Crystal; Space group; Case; Theory; Remark; Result
RhMnSe₄ (rhodium manganese selenide); P2/m, No. 10; atomically thin sheet, 2-layer stack; LDA; -; "mean density of states in a window of roughly ±0.2 eV centred on E_F 0.564 states/eV per atom; spin polarisation of the electronic states near the Fermi level -5.79 %; largest single-site spin moment (m_max) 2.871 Bohr magnetons"
intermetallic LaSc₂Al₃; P4/mmm, No. 123; -; HSE06; -; mean density of states in a window of roughly ±0.2 eV centred on E_F 0.397 states/eV per atom
PtSbSe(010) slab; Pmn2₁, No. 31; 20.7 Å slab; PBEsol; -; mean density of states in a window of roughly ±0.2 eV centred on E_F 0.469 states/eV per atom
Mn5Ir; P-62m; (10-10) surface, 11.3 Å film; r²SCAN; -; mean density of states in a window of roughly ±0.2 eV centred on E_F 1.114 states/eV per atom
intermetallic Pd₃Au₃Cu₂(100) slab; Immm, No. 71; 5.9 Å slab; PBEsol; -; mean density of states in a window of roughly ±0.2 eV centred on E_F 0.634 states/eV per atom
COTi₂(110) slab; I4₁/amd, No. 141; 6.0 Å slab; r²SCAN; -; mean density of states in a window of roughly ±0.2 eV centred on E_F 0.553 states/eV per atom
intermetallic MnIr₂Al₄; -; film, in (0001) orientation,, film thickness ~13 Å, plane indexed on the ordered lattice, In replacing the outermost Al atoms; PBEsol; -; "mean density of states in a window of roughly ±0.2 eV centred on E_F 0.436 states/eV per atom; spin polarisation of the electronic states near the Fermi level -32.91 %; largest single-site spin moment (m_max) 3.139 Bohr magnetons"
intermetallic Ba₂PtPdGa₆; R-3m, No. 166; -; PBEsol; -; "mean density of states in a window of roughly ±0.2 eV centred on E_F 0.267 states/eV per atom; shear modulus (VRH average) 37.86 GPa; E_VRH 97.10 GPa; elastic stiffness constant C11 130.8 GPa; elastic stiffness constant C12 49.89 GPa; elastic stiffness constant C13 42.98 GPa"
intermetallic Co₂Cu₅(100) slab; C2/m, No. 12; 12.3 Å slab; PBEsol; -; "mean density of states in a window of roughly ±0.2 eV centred on E_F 0.740 states/eV per atom; spin polarisation of the electronic states near the Fermi level -52.88 %; largest single-site spin moment (m_max) 1.679 Bohr magnetons"
intermetallic Co₂Pt₃Cu(101) slab; P4/mmm, No. 123; 7.8 Å slab; r²SCAN; -; "mean density of states in a window of roughly ±0.2 eV centred on E_F 0.754 states/eV per atom; spin polarisation of the electronic states near the Fermi level -45.82 %; largest single-site spin moment (m_max) 2.243 Bohr magnetons"
intermetallic ZrIr₂Zn(110) slab; Fm-3m, No. 225; 6.6 Å slab; HSE06; doubtful; mean density of states in a window of roughly ±0.2 eV centred on E_F 0.407 states/eV per atom
intermetallic RhCoAl₂(110) slab; Fm-3m, No. 225; 12.3 Å slab; WC; -; mean density of states in a window of roughly ±0.2 eV centred on E_F 0.454 states/eV per atom
Ni2Ag2In5Bi; P3m1; (11-20) surface, 9.0 Å film; r²SCAN+rVV10; -; mean density of states in a window of roughly ±0.2 eV centred on E_F 0.436 states/eV per atom
intermetallic Ti₅In₂Bi(100) slab; I4/mmm, No. 139; 8.4 Å slab; r²SCAN+rVV10; -; mean density of states in a window of roughly ±0.2 eV centred on E_F 0.985 states/eV per atom
polonium (Po); Pm-3m, No. 221; (311) surface plane, 6.0 Å slab; PBEsol; -; mean density of states in a window of roughly ±0.2 eV centred on E_F 0.301 states/eV per atom
Au3CuIn; P21/c; (001) surface, 12.5 Å film; r²SCAN; doubtful; mean density of states in a window of roughly ±0.2 eV centred on E_F 0.278 states/eV per atom